| crystal | space group | system | functional | remark | conduction-band effective mass [mₑ] |
|---|---|---|---|---|---|
| SnPtS2Se2 | P2/m | sheet, 1 layer | GLLB-SC | - | 0.47 |
| Sn3SSe5 | Cm | free-standing 2D crystal, 2-layer | DFT (LDA) | doubtful | 0.30 |
| ordered In0.8Al0.2As0.4P0.4Sb0.2 | C2 | - | PBEsol+D3 | - | 0.04 |
| Pb5Ge3Se8 | - | sheet | DFT (r2SCAN) | - | 0.76 |
| ordered Mg0.5Cd0.25Zn0.25S | Pm | - | WC | - | 0.21 |
| Ge2SSe | P21/m | - | DFT (LDA) | - | 0.24 |
| CaMgCdS3 | P-62m | - | BLYP | - | 0.24 |
| Tl2O | R-3m | free-standing 2D crystal, 2-layer | rVV10 | - | 0.15 |
| Ga4SeS3 | Cm | - | PBEsol+D3(BJ) | - | 0.17 |
| LaYSc2O6 | R3 | - | RPBE | - | 1.64 |
| ordered Rb1.5K0.5HgO2 | Amm2 | - | DFT-PBE | - | 0.78 |
| ordered Cd0.25Hg0.25Zn0.5S | P3m1 | - | DFT-PBE | - | 0.10 |